Simulation summary

| compound | symmetry | case | theory | density of states within about 0.4 eV of the Fermi level [states/eV per atom] |
|---|---|---|---|---|
| NbPdGe | P-62m, hexagonal | - | hybrid DFT (HSE06) | 0.550 |
| La2RhZn3 | Pmm2, orthorhombic | - | r2SCAN+rVV10 | 0.698 |
| Ag6Cu | Fmmm, orthorhombic | - | BEEF-vdW | 0.258 |
| Ti2GaN | P63/mmc | W substituting for Ga, 1 in 8 | DFT-PBEsol | 0.463 |
| Hf8Al2C3N3 | P-3m1 | As substituting for N (site 2 of 2), 1 in 9 | TM | 0.276 |
| TaSi2C3 | I-4m2, tetragonal | neutral Si vacancy, 30-atom supercell | MS-PBEl | 0.186 |
| Ca4PtBiO | I4mm, tetragonal | substitutional S on the O site, 1-in-5 replacement | DFT (r2SCAN) | 0.314 |
| ordered Nb2In0.5Ga0.5B | P-6m2, hexagonal | substitutional Zn on the Ga site, 1-in-4 replacement | r2SCAN+SOC | 0.312 |
| Ni4AgAl5 | P4/mmm, tetragonal | neutral Ni antisite on the Ag site, 40-atom supercell | hybrid DFT (HSE06) | 0.259 |
| ordered Hf0.5Zr0.5In0.5Al0.5 | P4mm, tetragonal | neutral In antisite on the Al site, 32-atom supercell | DFT-PBEsol | 0.660 |
| ZrPd6Zn | P4/mmm, tetragonal | - | optB88-vdW | 0.615 |
| Ta8Ge5 | R-3m, rhombohedral | substitutional Al on the Ge site (12-fold site), 1-in-10 replacement | DFT-PBEsol | 0.591 |